| compound | system | functional | mean nearest-neighbour distance [angstrom] | geometric thickness (center to center of the outermost atoms) [angstrom] | lattice parameter a [angstrom] | average distance from the Hf site to its 6 nearest neighbors [angstrom] |
|---|---|---|---|---|---|---|
| HfSSe | sheet | PBE | 2.599 | 3.015 | 3.711 | 2.621 |